DFT results

When substitutional Sn on the Ge site (site 2 of 3) in IrGe4 in No. 152 (1 out of 24) is calculated with MACE-MPA-0 (machine-learned potential), the energy of substitution is 0.16 eV. When substitutional Ga on the Co site in FeCoAl2 in No. 123 (1 out of 8) is calculated with MACE-MPA-0 (machine-learned potential), the energy of substitution is 1.53 eV. When the (0 1 0) surface plane of TaVWSi6 in No. 42 (thickness t = 7.9 Å) is calculated with r²SCAN, the density of states within about 0.2 eV of the Fermi energy is 0.560 states/eV per atom. When a neutral Pt-site vacancy in PtAl4Si in No. 123 (24-atom simulation cell) is calculated with r²SCAN, the average nearest-neighbor outward relaxation at the defect site is -0.065 angstrom and the largest displacement of a host atom is 0.067 angstrom. We ran GGA-PBEsol on substitutional Hf on the Ti site in TiTa2Nb3C3 in No. 146 (1 out of 4) and found that its density of states within about 0.4 eV of the Fermi energy is 0.563 states/eV per atom. When InP in No. 136 is calculated with r²SCAN+D3(BJ)-ATM, the calculated minimum direct band gap is 1.231 eV. In experiments on InP (zinc blende, F-43m), the band gap is 1.34 eV (300 K). We ran GGA-PBEsol on the (1 0 0) surface plane of Pt5Zn2Al in No. 55 (thickness t = 13.5 Å) and found that its work function Φ is 4.99 eV. When fcc RuH is calculated with SevenNet-0 (machine-learned potential), the mean atomic volume is 8.5 A^3/atom. When the (1 0 0) surface plane of Mg3Ir2Cu in No. 65 (thickness t = 8.6 Å) is calculated with r²SCAN, the calculated band gap Eg is 0.00 eV. We ran r²SCAN+D3(BJ)-ATM on the (11-20) surface plane of RbTlS in No. 156 (thickness t = 6.4 Å) and found that its surface formation energy is 0.32 J/m^2. When the (001) surface of ScHfZr2 in Pnma (12.8 Å film) is calculated with r²SCAN, the density of states within about 0.2 eV of the Fermi energy is 0.969 states/eV per atom. We ran HISS on the (10-10) surface plane of CdSnS2 in No. 186 (thickness t = 14.1 Å) (remark: doubtful: the cells may differ in a second way, such as a distortion that only some of them made, so their differences needn't come from the stated change) and found that its EA is 3.55 eV.